Computed values

We ran HSE on Ag$_{2}$TlInS$_{4}$ [I$\bar{4}$, No. 82] and found that its electron band mass is 0.13 m_e.
We ran GGA-PBEsol on Sb substituting for Si (site 1 of 2) in NbMoSi2C4 [P3m1] (1 in 8) and found that its density of states N(E) averaged over approximately E$_{F}$ ± 0.4 eV is 0.475 states/eV per atom.
When a (100)-oriented TaFePt$_{2}$ surface [I4/mmm, No. 139] (7.7-Å-thick slab) is calculated with HSE, the theoretical bandgap is 0.00 eV.
When a neutral Pt vacancy defect (site 1 of 3) in Sr$_{2}$Pt$_{4}$AlSi$_{3}$ [P$\bar{4}$m2, No. 115] (30-atom supercell, referenced to the pure elements) is calculated with r²SCAN, the E$_{form}$ is 1.84 eV.
When K incorporated on the Ba sublattice in BaYB$_{12}$ [Fm$\bar{3}$m, No. 225] (1 in every 4 substituted) is calculated with r2SCAN+SOC, the substitution energy is 1.56 eV.
When a neutral Ga interstitial in Ga$_{6}$SbAs$_{5}$ [P31m, No. 157] (36-atom supercell, referenced to the pure elements) is calculated with GGA-PBEsol (remark: doubtful), the E$_{form}$ is 1.64 eV.
We ran r2SCAN+rVV10 on a (110)-oriented Ag$_{7}$Cu$_{3}$ surface [P4/mmm, No. 123] (8.1-Å-thick slab) (remark: doubtful: it includes the strain energy of another functional's geometry) and found that its specific surface energy is 1.42 J/m².
We ran SevenNet-0 (machine-learned potential) on trigonal Ca2PdPtO6 [#149] and found that its transverse elastic wave velocity in the polycrystal is 2.412 km/s and its elastic Debye temperature θ$_{D}$ is 333.8 K.
When a neutral Al-on-Ag antisite in Ca$_{2}$AgAl$_{7}$ [P4mm, No. 99] (40-site supercell) is calculated with r2SCAN+SOC, the density of states N(E) averaged over approximately E$_{F}$ ± 0.4 eV is 0.234 states/eV per atom.
We ran B3LYP on a neutral Ni vacancy defect in NiCN$_{2}$ [Cmcm, No. 63] (32-site supercell) and found that its theoretical largest spacing between adjacent energy levels near the Fermi level is 1.414 eV, its theoretical energy gap between occupied and unoccupied states is 0.000 eV and its highest spin magnetic moment among all atomic sites is 1.577 Bohr magnetons.
When Au incorporated on the Ag sublattice in FePd$_{9}$Ag$_{2}$ [P4/mmm, No. 123] (1 in every 4 substituted) is calculated with GGA-PBEsol, the substitution energy is -0.21 eV.
When a neutral P-on-As antisite (next to 5 Al and 1 Ga) in GaAl$_{6}$P$_{3}$As$_{4}$ [P$\bar{1}$, No. 2] (28-site supercell) is calculated with r2SCAN+SOC, the density of states N(E) averaged over approximately E$_{F}$ ± 0.4 eV is 0.325 states/eV per atom.